Calculations on Sb-site As in Zr6PtSb2 [P31m, no. 157] (on 1 of 12 sublattice sites) with r²SCAN+SOC yield an electronic DOS in a window of about ±0.4 eV centered on the Fermi energy of 0.660 states/eV per atom.
Calculations on the (11-20) surface plane of palladium monotelluride [R3m, no. 160] (22.1 Å slab) with mBEEF yield an electronic DOS in a window of about ±0.2 eV centered on the Fermi energy of 0.392 states/eV per atom.
With r2SCAN meta-GGA, we obtain for a neutral Ni vacancy (site 3 of 4) in CrFe2Ni9 [P4/mmm] (48-atom cell) an electronic DOS in a window of about ±0.4 eV centered on the Fermi energy of 0.722 states/eV per atom, a spin polarisation of the electronic states near the Fermi level of -8.25 %, a net spin magnetic moment per cell of 57.98 Bohr magnetons and a maximum site-projected spin moment of 3.239 Bohr magnetons.
With r2SCAN meta-GGA, we obtain for a neutral Au-site vacancy (site 1 of 3) in Sr2Au4Ge3As [P-4m2, no. 115] (30-atom cell, μ_i = μ_i(pure element)) an E_f of 0.92 eV.
With r2SCAN meta-GGA, we obtain for Si-site Mg (9-fold site) in pentaniobium trisilicide [Fmmm, no. 69] (on 1 of 12 sublattice sites) a substitution energy E_sub of 3.35 eV.
With MACE-MPA-0 (machine-learned potential), we obtain for the (110) surface plane of Rb2LaOsO6 [Fm-3m, no. 225] (9.0 Å slab) a surface formation energy of 0.72 J/m².
Calculations on Cr-site Mo in strontium chromate [I41/a, no. 88] (on 1 of 4 sublattice sites) with r2SCAN meta-GGA yield a substitution energy E_sub of -1.29 eV.
With DD-r²SCANH, we obtain for Sr5Bi2O2 [P4/mmm] a theoretical maximum bandgap in the neighbourhood of the Fermi energy of 1.599 eV and a theoretical gap between the highest occupied and lowest unoccupied levels of 1.599 eV.